Simulation summary

trigonal ordered W₀.₂₅Mo₀.₇₅S₀.₂₅Se₁.₇₅ (space group P3m1, trigonal) / r2SCAN+D3(BJ) / lowest optical phonon frequency at Γ (imaginary shown as negative) 17.50 cm⁻¹
SnS2 (space group Pbcn) / PBEsol / lowest optical phonon frequency at Γ (imaginary shown as negative) 40.91 cm⁻¹